{"formula": "clean Cu(111) surface", "case": "reaction Ru(tmm)(CO)3 → Ru(tmm)(CO)2* + CO* (Ru(tmm)(CO)3 = tricarbonyl(trimethylenemethane)ruthenium) at a full inhibitor layer of aniline (bound by aniline → C6H6N* + ½ H2; 5.4 per nm²), 10 Pa gas pressure, 1.48 nm² cell", "xc": "transition-state theory on r²SCAN+rVV10", "remark": "not checked against measurements; a higher saddle may lie on the way; a surface atom is drawn up, over an unknown barrier; an unconfirmed saddle; the product can fall back, so it assumes a further step that takes 1 s; with estimated vibrations", "log10 of the net rate per site in s⁻¹, ignoring competing reactions (150 °C)": -35.2, "log10 of the net rate per site in s⁻¹, ignoring competing reactions (250 °C)": -31.0, "log10 of the net rate per site in s⁻¹, ignoring competing reactions (350 °C)": -28.1}
{"formula": "SiH4 adsorbed on the Mo(111) surface", "xc": "detailed balance with unit sticking on rev-vdW-DF2", "remark": "this method missed its lab check on binding energies; some starts fell apart, so it may be short-lived", "log10 of the desorption rate constant in s⁻¹ (200 °C)": 0.5, "log10 of the desorption rate constant in s⁻¹ (300 °C)": 3.0, "log10 of the desorption rate constant in s⁻¹ (400 °C)": 4.7}
{"formula": "Al0.67Sc0.33N with 4.17% cation-site B doping in the layered-hexagonal (h-BN-type) phase, layers held planar", "case": "zero pressure, one Al30Sc16B2N48 SQS", "xc": "DFT (PBEsol)", "remark": "not checked against measurements", "energy relative to the wurtzite phase [meV per formula unit]": 80.0}
{"formula": "EtNH2 adsorbed on α-quartz SiO2(0001) with 9.7 geminal silanols per nm²", "case": "molecular adsorbate, areal density 0.70 nm⁻²", "xc": "r²SCAN+rVV10", "deformation energy of the surface [eV]": 0.52, "deformation energy of the adsorbate [eV]": 0.01, "interaction energy of the deformed adsorbate and surface [eV]": -1.33, "nonlocal dispersion term of the adsorption energy [eV]": -0.19}
{"formula": "SiO2 on the polar planes of SiC (4H polytype)", "case": "O atom (bonded to 1 C at 1.45 Å and 1 Si at 1.68 Å with an angle of 120°; 4.1 Å from the defect's centre; 0.5 Å into the amorphous SiO2 from the interface at the C face (000-1) of 4H-SiC) at an O vacancy (charge -1; spin moment 1 μB; 1.7 Å into the amorphous SiO2 from the interface at the C face (000-1) of 4H-SiC) in a stack", "xc": "r²SCAN ΔSCF on HSE06 geometries", "remark": "atoms' shifts narrowly missed their lab check; one small model of the interface; the mean of any spin-split line", "core-level O 1s binding-energy shift (relative to the same atom without the defect) [eV]": -0.29}
{"formula": "HfF4(100)", "case": "ligand transfer F* + SOCl2 → Cl* + SOFCl, which hands Cl to a top Hf atom (originally bonded to 6 F), 1.52 nm² cell", "xc": "RPBE//r²SCAN+rVV10", "remark": "r2SCAN+rVV10 missed its lab check on barriers; a higher saddle may lie on the way; a lower path may exist", "activation barrier (from the adsorbed state) [eV]": 0.88, "transition-state energy (relative to the separated reactants) [eV]": 1.12, "reverse barrier (from the adsorbed products) [eV]": 0.16, "overall barrier (largest rise from any state to a later one, desorption included) [eV]": 1.12}
{"formula": "otherwise hydrogen-terminated Ge(110) surface", "case": "reaction Br* + H* → HBr(g) (recombinative desorption) at two bonded surface atoms (Ge-Br and Ge-H), 1.36 nm² simulation cell", "xc": "r²SCAN+rVV10", "Br-H distance at the transition state (a bond that the reaction forms) [Å]": 1.49, "Ge-H distance at the transition state (a bond that the reaction breaks) [Å]": 2.29, "Ge-Br distance at the transition state (a bond that the reaction breaks) [Å]": 2.93, "lower bound on the transition state's imaginary frequency [cm-1]": 45}
{"formula": "BN", "sg": "F-43m", "case": "C on N's site next to interstitial H, in its lowest form at each charge", "xc": "HSE06 hybrid DFT", "remark": "not checked against measurements", "change in formation energy at a hydrostatic volume change of -1.5% (charge 0) [meV]": 145, "change in formation energy at a hydrostatic volume change of +1.5% (charge 0) [meV]": -142, "change in formation energy at -2% biaxial strain in the (001) plane in the most favourable orientation (charge 0) [meV]": 270, "change in formation energy at +2% biaxial strain in the (001) plane in the most favourable orientation (charge 0) [meV]": -357, "change in formation energy at -1% strain under uniaxial stress along [110] in the most favourable orientation (charge 0) [meV]": 68, "change in formation energy at +1% strain under uniaxial stress along [110] in the most favourable orientation (charge 0) [meV]": -112}
{"formula": "gaseous MoCl2(OEt)⁺", "case": "triplet, cation of: dichloro(ethoxo)molybdenum", "xc": "ωB97X-D3(BJ)", "Hirshfeld charge on the Mo atom [e]": 0.89, "Hirshfeld charge on each Cl atom [e]": -0.04, "Hirshfeld charge on the ethoxo ligand [e]": 0.19, "Hirshfeld spin population on the Mo atom": 1.81, "Hirshfeld spin population on each Cl atom": 0.11, "Hirshfeld spin population on the ethoxo ligand": -0.03}
{"formula": "monoclinic HfZrO4", "sg": "Pc", "case": "oxygen interstitial next to an oxygen interstitial (O_i–O_i), polar orthorhombic phase, Hf and Zr in alternate (001) planes, charge +1, spin 1/2, about C1 symmetry, nucleus: O with 1 O at 1.43 Å, 2 Hf at 2.08 to 2.15 Å and 1 Zr at 2.74 Å, part of the defect, 3.2 Å from the atom with the most spin", "xc": "PBEsol on HSE06 geometries", "remark": "this charge is never the stable one", "isotropic ¹⁷O hyperfine coupling a [MHz]": -3.98, "axial ¹⁷O hyperfine coupling b (A∥ = a + 2b) [MHz]": -12.8, "quadrupole coupling eQVzz/h of ¹⁷O [MHz]": -16.0, "net spin on the atom (in its Voronoi cell) [electrons]": 0.074}
{"formula": "gaseous Mo(CO)(N2)⁺", "case": "cation of: carbonyl(dinitrogen)molybdenum", "xc": "ωB97M-V//ωB97X-D3(BJ)", "ground-state spin multiplicity": 6}
{"formula": "cubic PtAl", "sg": "P213", "case": "free-standing 1.72 nm thick (110) film, 30-atomic-layer slab, both surfaces Al-terminated and cut 0.65 Å above the next Al/Pt layer, T = 300 K, transport along [001], projected onto atomic spheres", "xc": "r2SCAN meta-GGA", "share of the ballistic conductance (layer 13 from the top, Al) [%]": 0.4, "share of the ballistic conductance (layer 14 from the top, Al/Pt) [%]": 3.4, "share of the ballistic conductance (layer 15 from the top, Pt) [%]": 3.0, "share of the ballistic conductance (layer 16 from the top, Pt) [%]": 3.1, "share of the ballistic conductance (layer 17 from the top, Al/Pt) [%]": 3.4, "share of the ballistic conductance (layer 18 from the top, Al) [%]": 0.4}